crystal & space group & system & functional & result \\
\hline
IrCoV₂Si₂ & P4̄m2 & constrained to the Nb₂CoIrSi₂ lattice & mBJ & hole mass (harmonic mean over directions) 0.660 m_e \\
Mn2Ge & P63/mmc & -3% uniaxial strain along [0001] & DFT-PBEsol & density of states within about 0.2 eV of the Fermi level 1.007 states/eV per atom; spin polarisation near the Fermi level -11.80 %; largest spin moment on one atom 1.930 μB; energy relative to the unstrained cell 12.58 meV/atom; uniaxial stress, positive in tension -10.40 GPa \\